DFT results

Pb3Si5 (Pmm2), B substituting for Si (site 2 of 5), 1 in 20 by DFT (PBEsol) => substitution energy E$_{sub}$ 0.33 eV
rhombohedral Na$_4$HgP$_2$ (R-3m, #166), phosphorus-site silicon, site fraction 1/8 by DFT (PBEsol) => substitution energy E$_{sub}$ 1.94 eV
trigonal ordered W$_{0.5}$Mo$_{0.5}$S$_{1.5}$Se$_{0.5}$ (P3m1, #156), molybdenum-site chromium, site fraction 1/4 by PET-OMat-S+D3(BJ) (machine-learned potential) => substitution energy E$_{sub}$ 0.77 eV
trigonal ordered Hf$_{0.5}$Zr$_{0.5}$SSe (P3m1, #156), sulfur-site arsenic (next to 3 Hf), site fraction 1/8 by PET-OMat-S (machine-learned potential) (remark: doubtful: it includes the strain energy of another functional's geometry) => substitution energy E$_{sub}$ 2.62 eV
trigonal Ga$_2$AlP$_2$As (P3m1, #156), arsenic-site tellurium, site fraction 1/4 by revPBE+D3(BJ) (remark: doubtful: it includes the strain energy of another functional's geometry) => substitution energy E$_{sub}$ 1.27 eV
tetragonal ordered In$_{0.25}$Ga$_{0.25}$Al$_{0.5}$N (P-42m, #111), gallium-site zinc, doped at 1 in 4, biaxially strained by +1% in the (001) plane by r2SCAN meta-GGA => substitution energy E$_{sub}$ 2.52 eV
hexagonal ordered Hf$_{0.75}$Zr$_{0.25}$NbN$_2$ (P-6m2, #187), nitrogen-site boron (next to 3 Hf and 3 Nb), site fraction 1/16 by r2SCAN meta-GGA => substitution energy E$_{sub}$ 2.07 eV
hexagonal WMo$_2$TaN$_4$ (P-6m2, #187), molybdenum-site tin, site fraction 1/8 by PET-OMat-S (machine-learned potential) => substitution energy E$_{sub}$ 3.83 eV